| Compound | Case | Functional | Remark | Result |
|---|---|---|---|---|
| monoclinic hafnium oxide | Au at the Hf position (Au_Hf), lowest-energy configuration for each charge state | r²SCAN | not checked against measurements | trace of the relaxation volume tensor for q = -1, EF at the VBM 4.6 Å3; defect relaxation volume in charge state -1 at EF = E_CBM 3.7 Å3; linear strain dependence of the formation energy under in-plane biaxial tension on (001), defect charge -1, Fermi level pinned at the valence band edge -152 meV/%; strain coefficient of the formation energy for uniaxial stress along [100], tension positive, charge state q = -1, EF = VBM -31 meV/% |
| beta-gallium oxide | F interstitial (F_i), q = -1, without scattering by free carriers, defect density 1e20 cm^-3, b < c < a setting | r2SCAN + T-matrix and Boltzmann transport | this method missed its lab check on dopants that give free carriers; the defect's scattering is probably a little low | a-axis phonon thermal conductivity at room temperature 12.6 W/(m·K); b-axis lattice thermal conductivity κ_lat at room temperature 19.5 W/(m·K); phonon thermal conductivity normal to the (001) plane at room temperature 16.3 W/(m·K) |